First-principles data

compound  space group  system  functional  remark  result
Hf1 O2  Pca21  Hf-site Y next to Hf-site Sr (YHf–SrHf)  r2SCAN  -  acceptor ionization energy (0/−) 0.25 eV; (−/3−) thermodynamic transition level above the valence band edge 0.60 eV
guanajuatite (Bi2Se3)  -  Bi-site Nd (NdBi), Wyck. 4c, x/a = 0.01, y/b = 0.25, z/c = 0.17  r2SCAN+rVV10 with HSE06 band edges  -  zero-phonon line energy E_ZPL for capture of a hole by the defect with charge +1 0.90 eV; reorganization energy for hole capture by the q = +1 defect 0.72 eV; mean phonon energy ħω for hole capture at q = +1 3 meV; lower bound on the Huang–Rhys factor S for hole capture in charge state +1 241.4; classical barrier height E_b for nonradiative h⁺ capture at q = +1 0.01 eV
6H-Ba4Ta2O9(0001) slab  P63/m  top layer half a plane of Ba, then 3 O, from the bulk band edges  r2SCAN  -  ionization potential 3.58 eV
Ru7 W1  P-6m2  isolated Au solute atom  r2SCAN  it replaces Ru; with a chemical potential of -0.01 eV for the replaced atom  dissolution energy from the elemental solute 0.91 eV
Al4 O15 Sr6 Y2(20-1) slab  C2  top layer half a plane of Sr, then O, from the bulk band edges  r2SCAN  -  EA 0.28 eV
Ho2CdGe2  P4/mbm  (001) surface, ending in CdGe2 over 2 Ho  r2SCAN  -  electron work function 4.68 eV
Au3 Ba8 Rh2  C2/m  -  r2SCAN  -  mean atomic volume 42.6 A^3/atom
Cl6 Co1 Hf1  C2/c  -  r2SCAN+U+rVV10  -  Co-projected spin moment magnitude from a calculation with spin-orbit coupling 2.67 Bohr magnetons
Al1 Ir1 Mg1 Ti1  F-43m  -  r2SCAN with HSE06 band edges  -  p-type pinning energy E_pin(p) − E_VBM 0.30 eV; n-type doping limit below the CBM 1.09 eV
As1 Sb1 Se3  Pnma  As vacancy (VAs)  HSE06  -  (+/3−) thermodynamic transition level above the valence band edge 0.53 eV; (+/3−) thermodynamic transition level below the conduction band edge 0.41 eV
Mg1 Se2 Zn1  Pmn21  Zn-on-Se antisite (ZnSe), 2a site at (0, 0.43, 0.13)  DD-RSH-CAM  -  (−/2−) thermodynamic transition level above the valence band edge 3.72 eV; (−/2−) thermodynamic transition level below the conduction band edge 0.10 eV
C15 GdIr2(111) slab  -  top layer half a plane of Ir, then Gd  r2SCAN  -  γ_surf 2.07 J/m2